Computed values

r2SCAN+rVV10 predicts that Cr(110) on a bixbyite-structured In2O3(110) substrate has an interface distance d_int of 1.11 angstrom.
r2SCAN+rVV10 predicts that Ni(111) on WC-ended W2C(110) (ζ-Fe2N structure) has an interface distance d_int of 1.40 angstrom.
r²SCAN gives ReSi on Si(110), with segregated Zr an interfacial energy of 0.82 J/m^2.
r2SCAN+rVV10 gives CuAu(101) on a CdF2(111) substrate (remark: this method failed a lab check: a work of adhesion's change between two substrates) an interface separation energy of 0.73 J/m^2, a work of adhesion (lesser of the work of separation and twice the metal surface energy) of 0.73 J/m^2 and a Young contact angle θY of 119 °.
r2SCAN+rVV10 gives orthorhombic Sr3Sn2O7(100) on top of orthorhombic SrBi2Ta2O9(100) a shortest nearest-neighbor distance across the interface of 2.45 angstrom and an interface dipole (ID) of -3.53 eV.
r2SCAN+rVV10 predicts that hexagonal Ru(0001) on top of tetragonal AlGaAs2(100) [zincblende (110)] has a shortest nearest-neighbor distance across the interface of 2.39 angstrom and an interface dipole (ID) of 0.96 eV.
r2SCAN+rVV10 predicts that Ru(0001) on a rock salt-structured TaN(110) substrate has an interface distance d_int of 2.04 angstrom.
r²SCAN gives AlGaN2(0001) covered by YTe an interfacial energy of 0.17 J/m^2.
r2SCAN+rVV10 gives perovskite GdGaO3(110) on top of ε-ZnO2H2(101) a work of separation per unit area of 1.84 J/m^2, a shortest nearest-neighbor distance across the interface of 1.90 angstrom and an interface dipole (ID) of 0.49 eV.
HSE06 gives P substituting for As at the TiN(001)/In0.5Ga0.5As(001) interface (1.44×10¹⁴ per cm²) (remark: the Fermi level reaches a band edge; a coarse k-mesh; an idealized interface; the same calculation in r2SCAN failed its lab check on Si and Ge) a dopant-induced shift of the electron Schottky barrier of 0.01 eV.
r2SCAN with HSE06 band edges gives N-terminated diamond(111) covered by Zr (remark: this method failed its lab check) an Ec − EF at the interface of 3.80 eV and an EF − Ev at the interface of 1.50 eV.
r2SCAN+rVV10 gives Nb(110) on Ta2C(01−11) (anti-CdI2 structure) an interface separation energy of 4.21 J/m^2, a work of adhesion (lesser of the work of separation and twice the metal surface energy) of 4.21 J/m^2, a Young contact angle θY of 46 ° and an interface distance d_int of 2.16 angstrom.